Simulation summary

BaMgSe2 (Cm, monoclinic) was studied in r2SCAN meta-GGA, where its cell length a equals 7.249 Å, its unit cell dimension b equals 4.186 Å, its lattice parameter c equals 7.665 Å, its density equals 4.809 g cm⁻³, its mean nearest-neighbor separation equals 2.926 Å and its mean separation ⟨d⟩ between selenium and its 3 closest neighbors equals 2.836 Å.